trigonal AlGa2BN4 in #156 by DFT-LDA → calculated minimum direct band gap 3.113 eV
cubic hafnium monosilicide (HfSi) in #225 by DFT-LDA → calculated band gap 0.00 eV
MoCu2 in R-3m by PET-MAD-S 1.6 (machine-learned potential) → softest optical mode frequency at q = 0 (negative if unstable) 82.81 cm-1
tetragonal Ni2VSi2 in #139 by HISS → volume per atom 12.3 Å3/atom
rhombohedral tantalum diselenide (TaSe2) in #166 by HSE06+D3(BJ) (remark: without LO-TO splitting) → highest Γ-point phonon frequency 290 cm-1
tetragonal Cu2BaO2 in #141 by r2SCAN meta-GGA → softest optical mode frequency at q = 0 (negative if unstable) 49.96 cm-1
orthorhombic WSi2C3 in #44, [001] axis strained uniaxially by +1.5% by vdW-DF2 → near-Fermi-level density of states (DOS, window half-width ≈ 0.2 eV) 0.465 states/eV per atom, total energy per atom referenced to zero strain 1.774 meV/atom, axial stress under uniaxial loading (tensile positive) 3.522 GPa
monoclinic Ta2Ca3O8 in #12, using the Ca3V2O8 cell parameters by r2SCAN+D3(BJ)-ATM → softest optical mode frequency at q = 0 (negative if unstable) -126.6 cm-1, orientationally averaged electronic relative permittivity εr,∞ 3.627, directionally averaged long-wavelength refractive index 1.905
HfAuAgZn in F-43m by DFT (PBEsol) → volume per atom 17.0 Å3/atom
Cs2SI2Cl2Br2 in Fmmm by DFT-LDA (remark: doubtful: it includes the strain energy of another functional's geometry) → mixing energy relative to Cs2SCl4Br2 and Cs2SI4Br2 in the I4/mmm structure -13.08 meV/atom
tetragonal VGeO4 in #82, [001] axis strained uniaxially by -2% by HSE06 hybrid DFT → cell length a 5.255 angstrom, unit-cell parameter c 7.971 angstrom, mass per unit volume 2.830 g/cm3, average nearest-neighbour interatomic distance 1.748 angstrom, min. Ge–1NN distance 1.743 angstrom, maximum distance from Ge to its first-shell neighbors 1.743 angstrom
orthorhombic Al2InP3 in #44, biaxially strained by +2.4% in the (001) plane, cell otherwise fixed by DFT (PBEsol) → calculated band gap 1.46 eV
double perovskite La2MgGeO6, [11-20] axis strained uniaxially by +3% by r2SCAN meta-GGA → total energy per atom referenced to zero strain 7.901 meV/atom, axial stress under uniaxial loading (tensile positive) 7.215 GPa
trigonal GaInSe2 in #156, 1 GPa by rVV10 → volume per atom 27.2 Å3/atom
orthorhombic V2WNbSi4 in #25 by BEEF-vdW (remark: doubtful: it includes the strain energy of another functional's geometry) → formation enthalpy -0.22 eV/atom
cubic Sr3BaTe4 in #221 by DFT (PBEsol) → formation enthalpy -1.73 eV/atom